{"compound": "Si–O bond cleavage in Si(OH)F2-OSiH3 (a cluster model of SiO2) by H3PO4 in aqueous solution", "system": "with 2 extra explicit water molecules and 1 M etchant, via an associative route", "method": "ωB97M-V/SMD//B3LYP-D4", "remark": "this method missed its lab check", "electronic energy of the product complex relative to the isolated reactants [kJ/mol]": -26.5}
{"compound": "HF2⁻-induced rupture of the Si–C bond of SiF3-C(SiH3)3 (a molecular model of SiC or SiCO) in aqueous media", "system": "with 3 extra explicit water molecules and 1 M etchant, via an associative route", "method": "ωB97M-V/SMD//B3LYP-D4", "remark": "this method missed its lab check", "electronic energy of the product complex relative to the isolated reactants [kJ/mol]": -194.1}
{"compound": "wet HF2⁻ etch of the Si-B bond of SiF3-BH3⁻ (boron-doped Si cluster)", "system": "with 3 extra explicit water molecules and 1 M etchant, via an associative route", "method": "ωB97M-V/SMD//B3LYP-D4", "remark": "this method missed its lab check; continuum solvation is poor at so high a charge", "electronic energy of the product complex relative to the isolated reactants [kJ/mol]": -162.3}
{"compound": "aqueous cleavage of the Si-H bond of SiH(NH2)2-H (a cluster model of hydrogen-rich nitride or polysilazane) by HF", "system": "with 3 extra explicit water molecules and 1 M etchant, via an associative route", "method": "ωB97M-V/SMD//B3LYP-D4", "remark": "this method missed its lab check", "electronic energy of the product complex relative to the isolated reactants [kJ/mol]": -203.1}
{"compound": "Zr–O bond cleavage in Zr(OH)2F-OZr(OH)3 (a cluster model of ZrO2) by H3PO4 in aqueous solution", "system": "plus 3 explicit H2O, etchant conc. 1 M, route beginning with attachment of the incoming group to the metal", "method": "ωB97M-V/SMD//B3LYP-D4", "remark": "this method missed its lab check; includes the metal's uptake of water; the metal may hold too few waters; forms with a further bridge, which can be much lower, were left out", "electronic energy of the product complex relative to the isolated reactants [kJ/mol]": -195.5}
{"compound": "Zr–O bond cleavage in Zr(OH)3-OZr(OH)3 (a cluster model of ZrO2) by HF in aqueous solution", "system": "plus 2 explicit H2O, etchant conc. 1 M, route beginning with attachment of the incoming group to the metal", "method": "ωB97M-V/SMD//B3LYP-D4", "remark": "this method missed its lab check; includes the metal's uptake of water; the metal may hold too few waters; forms with a further bridge, which can be much lower, were left out", "electronic energy of the product complex relative to the isolated reactants [kJ/mol]": -126.4}
{"compound": "attack of the HO2⁻ anion on the Si-N bond of the silicon nitride model cluster Si(NH2)2(OH)-N(SiH3)2 in aqueous solution, cleaving it with the O-O bond of the anion preserved", "system": "with 3 extra explicit water molecules and 1 M etchant, via an associative route", "method": "ωB97M-V/SMD//B3LYP-D4", "remark": "this method missed its lab check", "electronic energy of the product complex relative to the isolated reactants [kJ/mol]": -98.7}
{"compound": "Si–Ge bond cleavage in Si(OH)3-Ge(GeH3)3 (a cluster model of SiGe) by HF in aqueous solution", "system": "with 3 extra explicit water molecules and 1 M etchant, via an associative route", "method": "ωB97M-V/SMD//B3LYP-D4", "remark": "this method missed its lab check", "electronic energy of the product complex relative to the isolated reactants [kJ/mol]": -147.1}